{"formula": "cubic ScCrF6", "sg": "#225", "xc": "PET-OMat corrected by r2SCAN, by heating in classical dynamics", "temperature of the first symmetry change of the time-averaged structure in molecular dynamics with a DFT-corrected potential [K]": 150}
{"formula": "orthorhombic Bi2TiO5", "sg": "#36", "xc": "PET-MAD corrected by r2SCAN, by heating in classical dynamics", "temperature of the first symmetry change of the time-averaged structure in molecular dynamics with a DFT-corrected potential [K]": 1088}
{"formula": "cubic ErCrF6", "sg": "#225", "xc": "PET-OMat corrected by r2SCAN, by heating in classical dynamics", "temperature of the first symmetry change of the time-averaged structure in molecular dynamics with a DFT-corrected potential [K]": 125}